Zr3NbC4 in Pm-3m, start: PBEsol | G0W0@PBEsol | lifetime of electrons at 2 eV by G0W0 from PBEsol 8.4 fs | inelastic mean free path of electrons at 2 eV by G0W0 from PBEsol 4.7 nm | lifetime of holes at 2 eV by G0W0 from PBEsol 16.0 fs | inelastic mean free path of holes at 2 eV by G0W0 from PBEsol 9.9 nm | inelastic mean free path of electrons at 5 eV by G0W0 from PBEsol 1.2 nm
tetragonal In$_2$CdSiAs$_4$ in I-42m | r2SCAN+rVV10 | shear modulus 31 GPa | Young's modulus 80 GPa
thortveitite-type Lu$_2$Si$_2$O$_7$ | r2SCAN meta-GGA | electronic permittivity by r2SCAN 3.10
geikielite (MgTiO3) in R-3 | harmonic phonons in HSE06 (as a correction to r2SCAN's) | root-mean-square displacement of O along one axis at 298 K by HSE06 0.07 Å | mean frequency of O's phonons by HSE06 460 cm⁻¹